At the r2SCAN+rVV10 level, CaPbAl4Si4O16 (P-3) shows a bulk modulus B0 of 108 GPa.
According to r2SCAN, TlHf2B3 (P-6m2) has a bulk modulus B0 of 160 GPa.